Simulation summary

- CoPdNi2 (R3m), +1.2% biaxial strain in the (0001) plane: hybrid DFT (HSE06) magnetic moment 1.01 μB/atom
- rhombohedral Cd2 Fe3 Si1 (R-3m), +1.6% biaxial strain in the (0001) plane: DFT (PBEsol) magnetic moment 0.98 μB/atom